Computed values

With HSE06 on r2SCAN geometries, we obtain for an O atom (bonded to 2 In and 2 Zn; 2.70 Å from the defect) at an O vacancy (charge 0; the missing O was bonded to 3 In and 1 Zn; nearest metals Zn at 1.6 Å, In at 1.6 Å, In at 2.3 Å, In at 2.5 Å and Ga at 3.6 Å) in InGaZnO4 in the amorphous phase (remark: such values missed their lab check; a learned potential made the glass; the sign means little, as η is near 1) a C_Q(¹⁷O) of -2.84 MHz.